Within HSE06, PbCaSeO6 (P312) (remark: doubtful) is found to have a reciprocal of the direction-averaged inverse hole effective mass of 5.645 m₀. Within PBEsol, ordered BeCd0.5Hg0.5Se2 (I-4) is found to have a reciprocal of the direction-averaged inverse hole effective mass of 0.326 m₀, a Hill-averaged shear modulus GH of 28.86 GPa, an aggregate Young's modulus Y (VRH) of 75.27 GPa, an elastic stiffness c11 of 94.33 GPa and an elastic stiffness c12 of 53.47 GPa. ordered BeZn1.5Cd0.5SeTe2 (C2) was studied in vdW-DF2, where its reciprocal of the direction-averaged inverse hole effective mass equals 0.184 m₀. VAlO4 (F-43m) was studied in PBEsol (remark: doubtful), where its reciprocal of the direction-averaged inverse hole effective mass equals 1.808 m₀. Within AK13, Ca2SrO3 (Immm) is found to have a reciprocal of the direction-averaged inverse hole effective mass of 1.555 m₀. Ga3B4P7 (I-4m2) was studied in AM05, where its reciprocal of the direction-averaged inverse hole effective mass equals 0.247 m₀. V2InLuO8 (I-4) was studied in PBEsol (remark: doubtful), where its reciprocal of the direction-averaged inverse hole effective mass equals 2.339 m₀. BaIn2PbO6 (R-3) was studied in r²SCAN+rVV10 (remark: doubtful), where its reciprocal of the direction-averaged inverse hole effective mass equals 2.050 m₀. Within PBEsol, Ra4AsP3H4 (R3m) is found to have a reciprocal of the direction-averaged inverse hole effective mass of 0.286 m₀, a Hill-averaged shear modulus GH of 16.39 GPa, an aggregate Young's modulus Y (VRH) of 41.93 GPa, an elastic stiffness c11 of 60.57 GPa, an elastic stiffness c12 of 22.79 GPa and an elastic stiffness c13 of 21.84 GPa. SnCd3Se4 (I-42m) was studied in PBEsol, where its reciprocal of the direction-averaged inverse hole effective mass equals 0.716 m₀. Within r2SCAN, CsScTe2 (R3m) (remark: doubtful) is found to have a reciprocal of the direction-averaged inverse hole effective mass of 0.369 m₀. Within r²SCAN+D4, La4TeSe3At4 (Cm) is found to have a reciprocal of the direction-averaged inverse hole effective mass of 0.751 m₀. Within EV93, ordered ZnS0.625Te0.375 (P3m1) is found to have a reciprocal of the direction-averaged inverse hole effective mass of 0.350 m₀. ZnN6 (C2) was studied in r2SCAN, where its reciprocal of the direction-averaged inverse hole effective mass equals 1.754 m₀. Within LDA, AlNaSbH (P6_3mc) is found to have a reciprocal of the direction-averaged inverse hole effective mass of 0.277 m₀. Within vdW-DF2, Al3B2P5 (R3m) is found to have a reciprocal of the direction-averaged inverse hole effective mass of 0.383 m₀. Within r2SCAN, WSr2CO6 (P-1) (remark: doubtful) is found to have a reciprocal of the direction-averaged inverse hole effective mass of 0.332 m₀. Within LMBJ, Zn5CaO6 (P31m) is found to have a reciprocal of the direction-averaged inverse hole effective mass of 1.534 m₀. BiAgCuKCl6 (R3) was studied in r2SCAN (remark: doubtful), where its reciprocal of the direction-averaged inverse hole effective mass equals 3.945 m₀. Within r2SCAN, Hg4Mg2Se3S3 (P1) is found to have a reciprocal of the direction-averaged inverse hole effective mass of 0.301 m₀. Within r2SCAN, AlLuLa2O6 (R-3) (remark: doubtful) is found to have a reciprocal of the direction-averaged inverse hole effective mass of 1.514 m₀. MgHgZn2S4 (P-4m2) was studied in GLLB-SC, where its reciprocal of the direction-averaged inverse hole effective mass equals 0.523 m₀. AgCaBaNaBr6 (R3) was studied in r2SCAN (remark: doubtful), where its reciprocal of the direction-averaged inverse hole effective mass equals 2.785 m₀. Within BEEF-vdW, Al5P3Sb2 (I-4m2) is found to have a reciprocal of the direction-averaged inverse hole effective mass of 0.420 m₀. Within PBEsol, IrLiS2 (P3m1) is found to have a reciprocal of the direction-averaged inverse hole effective mass of 0.944 m₀, a Hill-averaged shear modulus GH of 20.44 GPa, an aggregate Young's modulus Y (VRH) of 56.35 GPa, an elastic stiffness c11 of 178.2 GPa and an elastic stiffness c12 of 69.77 GPa. Ca3BAsO3 (P6_3/mmc) was studied in SCAN+rVV10, where its reciprocal of the direction-averaged inverse hole effective mass equals 0.816 m₀. α-Li2O (+1.5% [111] uniaxial strain) was studied in PBEsol, where its reciprocal of the direction-averaged inverse hole effective mass equals 1.374 m₀, its elastic strain energy equals 0.622 meV/atom and its σ (uniaxial, tension positive) equals 2.078 GPa. Within r2SCAN, ordered Cs0.5Rb0.5KAuP (Pm) is found to have a reciprocal of the direction-averaged inverse hole effective mass of 1.896 m₀, a largest normal-mode wavenumber at the simulation cell's Brillouin-zone center of 308.7 cm-1 and an energy of mixing ΔE_mix (reference states: RbKAuP and CsKAuP, both in space group P21/m) of 4.052 meV/atom. ordered Ca4NPTe0.5Se0.5 (Amm2) was studied in PBEsol, where its reciprocal of the direction-averaged inverse hole effective mass equals 0.312 m₀ and its largest normal-mode wavenumber at the simulation cell's Brillouin-zone center equals 511.8 cm-1. Within PBEsol+D3(BJ), Cd6SeTe5 (R3) is found to have a reciprocal of the direction-averaged inverse hole effective mass of 0.150 m₀. PbOsTaLi (F-43m) was studied in PBEsol, where its reciprocal of the direction-averaged inverse hole effective mass equals 0.479 m₀, its Hill-averaged shear modulus GH equals 64.66 GPa, its aggregate Young's modulus Y (VRH) equals 172.7 GPa, its elastic stiffness c11 equals 233.4 GPa and its elastic stiffness c12 equals 145.5 GPa. Within r²SCAN+D3(BJ), AuKBaF6 (C2) (remark: doubtful) is found to have a reciprocal of the direction-averaged inverse hole effective mass of 4.983 m₀.